* ScB3N4 [Imm2]: r2SCAN+rVV10 density of states within about 0.2 eV of the Fermi level 0.155 states/eV per atom
* Co3PbC [Pm-3m]: DFT (PBEsol) density of states within about 0.2 eV of the Fermi level 0.836 states/eV per atom, spin polarisation near the Fermi level -10.51 %, largest spin moment on one atom 0.567 μB
* SnSeTe, 2D sheet, at the lattice parameters of MoSeTe: DFT (PBEsol) density of states within about 0.2 eV of the Fermi level 0.484 states/eV per atom
* SiTi [I-4m2]: LAK density of states within about 0.2 eV of the Fermi level 0.339 states/eV per atom, mean Fermi velocity 4.118 10⁵ m/s
* rock-salt ScP [Fm-3m]: DFT-LDA density of states within about 0.2 eV of the Fermi level 0.131 states/eV per atom, shear modulus (Hill average) 71.03 GPa, Young's modulus (Hill average) 175.6 GPa, elastic constant C11 258.7 GPa, elastic constant C12 36.92 GPa, elastic constant C44 52.31 GPa
* Ru2Pt2GeSi3 [Pm]: rSCAN (remark: doubtful) density of states within about 0.2 eV of the Fermi level 0.083 states/eV per atom
* CoFe [Amm2]: r2SCAN meta-GGA density of states within about 0.2 eV of the Fermi level 0.524 states/eV per atom, spin polarisation near the Fermi level -52.18 %, largest spin moment on one atom 2.850 μB; vs observed: Fe0.5Co0.5 (alloy): ordered moment 2.9 μB (for Fe, neutron diffraction)
* LaRhGe3 [I4mm], +2% biaxial strain in the (001) plane, other dimensions held: DFT (PBE) density of states within about 0.2 eV of the Fermi level 0.369 states/eV per atom, energy relative to the unstrained cell 10.38 meV/atom, mean in-plane stress, positive in tension 4.013 GPa